homogeneous gas reaction SiF₄ + GeH₃ → SiF₃ + GeH₃F (abstraction route) | ωB97X-D3(BJ) | activation entropy at 298 K and 1 bar (from separated reactants, doublet path) -129.5 J/(mol K) | zero-point contribution to the activation enthalpy (from separated reactants, doublet path) 5.1 kJ/mol
diamond cubic Si (space group Fd3̄m), germanium–platinum defect pair (Ge_Si–Pt_Si), spin state with total moment 0 μB for defect charge +2 and 1 μB for defect charge +1 | DD-r2SCAN + one-dimensional multiphonon theory with HSE06 coupling (remark: the pair isn't bound at some charges; the carrier changes its orbital on the way; such values missed their lab check badly, and real capture can be far faster) | direct multiphonon capture cross-section at 300 K (hole capture at charge +1) 2.8e-16 cm²
NbN (space group P-6m2), Mn migration by the vacancy mechanism, on Nb's site, paired with a vacancy of Nb | optB86b-vdW on r2SCAN geometries (remark: not checked against measurements) | solute-vacancy binding energy (positive if they attract) 0.10 eV
non-crystalline In-Zn oxide of metal composition In:Zn = 1:3, mean spectrum of 56 random O atoms, pristine, broadened by 1 eV, energies aligned to the experimental peak of ZnO | LAK with a full core hole on r2SCAN geometries (remark: not checked against measurements; a learned potential made the glass) | peak cross-section of the O K-edge absorption (the only peak) 0.92 Mb
gaseous Cu(dmap)2, name: bis(1-dimethylamino-2-propoxo)copper | G0W0@ωB97X-D3(BJ)//ωB97X-D3(BJ) (remark: not checked against measurements) | binding energy of occupied level 31 (counted from the highest, with levels of like energy grouped) 13.4 eV | binding energy of occupied level 32 (counted from the highest, with levels of like energy grouped) 13.7 eV | binding energy of occupied level 33 (counted from the highest, with levels of like energy grouped) 13.9 eV | binding energy of occupied level 34 (counted from the highest, with levels of like energy grouped) 14.2 eV | binding energy of occupied level 35 (counted from the highest, with levels of like energy grouped) 14.3 eV | binding energy of occupied level 36 (counted from the highest, with levels of like energy grouped) 14.3 eV
vacuum-separated ZrO₂ (1̄11) slab containing 6 cation layers and constructed from the monoclinic structure (space group P21/c), 2 substitutional Ga (Zr site, second cation layer) and 1 V_O per 44 Å² supercell, clean slab | one-shot HSE06 on r2SCAN+rVV10 orbitals and geometries (remark: the same calculation in r2SCAN+rVV10 missed its lab check) | segregation energy from the film's middle (negative if favorable) -0.238 eV per Ga
InAl₇N₈ (space group Cm), vanadium substitutional on aluminum, chemically ordered alloy, 4b site, 4 N neighbors, mean bond length 1.90 Å | HSE06 | distance from the V atom to its nearest neighbour, N (charge -1) 2.07 Å | displacement of the V atom from the lattice site (charge -1) 0.09 Å
oxygen vacancy near the interface between Al₂O₃ and Ga-terminated GaAs(001), 1.3 Å into the amorphous Al2O3 from interface 2, the lower cation-terminated (001) face of GaAs against Al2O3, at a site bonded to 2 Al + 1 Ga | r2SCAN (remark: one site in one model; shallow levels aren't counted; a lower structure may be missing) | stable charge with the Fermi level at the VBM of GaAs 2 e | stable charge with the Fermi level at the CBM of GaAs 0.00 e
HfO₂ (space group Pca2₁), tantalum substitutional on hafnium, charge 0, spin 1/2, about C1 symmetry, nucleus: Ta with 7 O at 2.02 to 2.25 Å, part of the defect and with the most spin | DD-PBE0 on HSE06 geometries (remark: transition-metal guests' couplings missed their lab check; the electron may be partly the host's own; the orbital term is left out, and may be large; the isotropic part lacks core polarization) | axial ¹⁸¹Ta hyperfine coupling b (A∥ = a + 2b) -76.3 MHz
TiSi (space group Pnma), tungsten interstitial | RPBE on r2SCAN geometries (remark: not checked against measurements; it pushes an atom of Si off its site) | solution energy (against bulk W) 5.46 eV
surface reaction Ir(cyclo[C(CH₂)CHCHCHCH])(cod)(ads) → Ir(cod)(ads) + cyclo[C(CH₂)CHCHCHCH](ads) on Ir(100), cod: 1,5-cyclooctadiene | optB88-vdW//rev-vdW-DF2 (remark: this method puts whole depositions too far uphill; an adsorbate's ring lies on the surface, and has nearly left its metal) | reaction energy (each species adsorbed separately) -1.11 eV
bare tetragonal W2N(001), of the β-Mo2N type, ordered monolayer of the thiol C6H6S (R-SH → RS* + ½ H2, R = phenyl), 3.64 molecules per nm², 2 per cell | r2SCAN+rVV10 on rev-vdW-DF2 geometries (remark: this kind of calculation missed its lab check; such changes were mostly too negative; a ring has leant over, and binds through its carbons) | change in work function on coating -0.95 eV